Computed values

Compound, Space group, System, Method, Remark, Result
RuAgRh₂, "P3m1, no. 156", -, revPBE, -, D(E) averaged from about 0.2 eV below to about 0.2 eV above EF 1.341 states/eV per atom; Fermi-surface average of vF 3.014 10⁵ m/s
RuNbN₂, "P3̄m1, no. 164", in the unit cell of TaNbN₂, DFT-PBEsol, -, D(E) averaged from about 0.2 eV below to about 0.2 eV above EF 0.803 states/eV per atom
Mo2NbCN2, P3m1, -, optB86b-vdW, -, formation enthalpy -0.7 eV atom⁻¹
Li2CAs2, I4/mmm, -, PET-OMat-S (machine-learned potential), -, frequency of the lowest Γ-point optical mode (negative values denote imaginary frequencies) 50.57 cm^-1
Ga₃Ni₂, "P3̄m1, no. 164", -, DFT-PBEsol, -, (ρλ)_c 17.48 10⁻¹⁶ Ω m²
K₄Mg₄Sb₃P, "I4mm, no. 107", -, DFT-PBEsol, doubtful, static dielectric constant ε0 13
ZrSiC₂, "P3m1, no. 156", biaxially strained by -4.5% in the (0001) plane, PBE0, "doubtful: the step to a band edge, which was taken from another method's bands, may not hold here", computed bandgap 1.3 eV
Na₂Au, "I4/mcm, no. 140", -, DFT-r2SCAN, -, formation enthalpy -0.3 eV atom⁻¹